First-principles data

- bare monoclinic HfO2(001), surface Hf atom (bonded to 6 O, and to O of the adsorbate; 1.1 Å below the adsorbate-free surface's top heavy atom) beside intact adsorbed EtOH, coverage 0.95 per nm²: PBEsol ΔSCF on r2SCAN+rVV10 geometries (remark: its lab check passed, but had no case like this; the surface is metastable, as it has a lower form; its calibration, in a metal, may not carry over; at best metastable, as a reacted form is lower; less sure for a transition metal in a compound) core-level Hf 4f7/2 binding energy (from the vacuum level of the adsorbate-free surface, calibrated to one measured line) 21.87 eV